Calculated properties

crystal & space group & system & theory & remark & result \\
\hline
isolated Ir adatom on Nb(110) & - & - & r2SCAN+rVV10 & this method missed its lab check on barriers & hopping diffusion barrier in the easiest direction 0.601 eV \\
wurtzite ZnO & P63mc & Ag on Zn's site, charge -1, no free-carrier scattering, 1e20 defects/cm³ & HSE06 (partly with r2SCAN force constants) + T-matrix and Boltzmann transport & the same calculation in r2SCAN missed its lab check on dopants that give free carriers; the defect's scattering is probably a little low & lattice thermal conductivity at 300 K (perpendicular to c) 30.1 W/(m K); lattice thermal conductivity at 300 K (along c) 31.5 W/(m K) \\
ferroelectric orthorhombic hafnium oxide & - & substitutional indium on the hafnium site, charge -2, spin 1/2, about C1 symmetry, nucleus: O with 3 Hf at 2.05 to 2.14 Å, 2.55 Å from the atom with the most spin & hybrid DFT (HSE06) & this charge is never the stable one; the electron may be partly the host's own & net p spin on the atom (in its PAW sphere) 0.017 electrons \\
gallium nitride (GaN) & - & phosphorus–magnesium complex (P$_\text{N}$–Mg$_\text{Ga}$), charge 0, spin 1/2, about C3v symmetry, nucleus: Ga with 4 N at 1.93 to 1.98 Å, 4.92 Å from the atom with the most spin, mean of 3 alike & hybrid DFT (HSE06) & rough, as it's sensitive to the k-mesh; the isotropic part lacks core polarization & isotropic ⁶⁹Ga hyperfine coupling a -5.95 MHz; axial ⁶⁹Ga hyperfine coupling b (A∥ = a + 2b) 2.66 MHz \\
elementary step CuI* → Cu* + I* on the Al-terminated θ-CuAl$_{2}$(001) surface pre-covered with 6.8 CH$_{3}$ per nm² & - & 1.46 nm² cell & rev-vdW-DF2 & this method puts whole depositions too far uphill; the surface itself rearranges; the layer rearranges into a higher form than its reference, and a lower one may exist; an adsorbed atom has sunk below the surface & reaction energy (each species adsorbed separately) -0.10 eV \\
amorphous ternary oxide containing gallium and zinc in a mole ratio of 1 to 1 & - & Ga atom (bonded to 6 O; 3.89 Å from the defect) at interstitial H (charge -1; as H on metal; nearest metals Zn at 1.7 Å, Zn at 1.7 Å, Ga at 3.1 Å, Ga at 3.2 Å and Ga at 3.4 Å) & LAK on r2SCAN geometries & such values missed their lab check; a learned potential made the glass; usually not the lowest form at this charge & quadrupole coupling C_Q of ⁷¹Ga 15.4 MHz \\
shorted capacitor of monoclinic (P21/c) ZrO2 (001) between Ni(001) electrodes & - & 8 cation planes thick, clamped to the polar phase's lattice, twofold axis a along the polar phase's long axis, fcc Ni strained to fit the film, abrupt single-domain model, at the wider of its two interfaces & r2SCAN+rVV10 & not checked against measurements & distance from the film's outermost cations to the electrode's first plane 2.59 Å; buckling of the electrode's first plane 0.37 Å; Bader charge of the nearer half of the electrode 0.65 e/nm²; mean magnetic moment in the electrode's first plane 0.70 μB; mean Bader charge of the film's outermost O -1.26 e; greatest height of the film's O beyond its outermost cations 1.12 Å \\
dimerized Si(100) (2×1) with a monolayer of Br, one on each dimer atom & - & surface Br atom (bonded to Al of the adsorbate; 2.7 Å above the adsorbate-free surface's top heavy atom) beside reacted AlMe3 (split into C2H6AlBr (with Br from the slab, with no bond to the surface) and CH3 (on Si)), coverage 0.85 per nm² & PBEsol ΔSCF on r2SCAN+rVV10 geometries & its lab check passed, but had no case like this; other products may be lower & core-level Br 3d5/2 binding energy (from the vacuum level of the adsorbate-free surface, calibrated to one measured line) 74.34 eV \\
the first transition state in the aqueous cleavage of the Al-N bond of AlF2(H2O)-NHAl(OH)2(H2O) (a cluster model of AlN) by HCl & - & 3 further explicit waters, etchant at 1 mol/L, its parts already together, a path on which the metal first binds the new group; at this point: Al-Cl forms and H transfer & B3LYP-D4/C-PCM & - & Al-N distance (bond to the leaving group) 1.928 Å; magnitude of the imaginary frequency 726 cm-1; Al-Cl distance (forming bond) 2.545 Å; angle between the forming bond and the bond to the leaving group 84 degrees \\
ZnEt2 adsorbed on GaAs(100)-(2×2), ending in As-S pairs & - & coverage 0.78 per nm², intact & rev-vdW-DF2//r2SCAN+rVV10 & not checked against measurements; at best metastable, as a reacted form is lower in r2SCAN+rVV10 & adsorption energy (negative if bound) -0.70 eV \\
CH$_{3}$CH$_{2}$CH$_{2}$CH/Rh(100) adsorption system & - & - & rev-vdW-DF2 & - & shortest bond from adsorbate C to surface Rh 2.04 Å; shortest bond from adsorbate H to surface Rh 1.90 Å; C-H bond length within the adsorbate 1.25 Å; longest C-C bond length within the adsorbate 1.54 Å \\
substoichiometric polar Pca2_1 Hf$_{0.5}$Zr$_{0.5}$O$_{2}$ with uncompensated oxygen vacancies occupying 1.56% of the O sublattice & - & (111) film at +2% biaxial strain, one quasi-random Hf16Zr16O63 cell, uniform polarization reversal through the tetragonal structure & DFT (PBEsol) & not checked against measurements & switching barrier 44.4 meV per formula unit; energy of the reversed state relative to the start, with the dopants left in place -4.0 meV per formula unit; spontaneous polarization (half the charge switched along c) 49.9 μC/cm² \\
Ti$_{2}$AlN & P6$_{3}$/mmc & cadmium diffusion by exchange with a vacancy, on Al's site, paired with a vacancy of Al & DFT (r2SCAN) & - & magnetic moment of Cd (at the transition state) 0 μB; relaxation volume (at the transition state) 7.1 Å³; shortest Cd-Ti distance (at the transition state) 2.85 Å; shortest Cd-Al distance (at the transition state) 2.98 Å \\
diffusion of the pair of substitutional Mn and a vacancy on Al sites along the Σ5 (210)[001] symmetric tilt grain boundary in L12 Al3Sc & - & - & RPBE & not checked against measurements & segregation energy from the same defect in bulk Al3Sc (negative if bound) -1.39 eV \\
the transition state of the gas-phase ligand exchange RhF6 + Zn(C2H5)2 → Rh(C2H5)F5 + Zn(C2H5)F & - & quartet path, step 1 of 2 & ωB97X-D3(BJ) & - & Rh-F distance (bond that the reaction breaks) 3.22 Å; Rh-F Mayer bond order (bond that the reaction breaks) 0.03; Zn-C distance (bond that the reaction breaks) 2.29 Å; Zn-C Mayer bond order (bond that the reaction breaks) 0.42; Rh-C distance (bond that the reaction forms) 4.49 Å; Rh-C Mayer bond order (bond that the reaction forms) 0.00 \\
indium arsenide (InAs) & - & substitutional manganese on the indium site, charge -1, 5 unpaired electrons, no free-carrier scattering, 1e20 defects/cm³ & r2SCAN + T-matrix and Boltzmann transport & this method missed its lab check on dopants that give free carriers; leaves out scattering by the defect's spin or reorientation; the change in the bonds probably reaches beyond the atoms calculated; the host's gap nearly or wholly closes in this functional & mean phonon-defect scattering rate from the mass change alone (0.5 THz) 0.017 ns⁻¹; mean phonon-defect scattering rate from the mass change alone (1 THz) 0.40 ns⁻¹; mean phonon-defect scattering rate from the mass change alone (1.5 THz) 5.2 ns⁻¹; mean phonon-defect scattering rate from the mass change alone (2 THz) 20 ns⁻¹ \\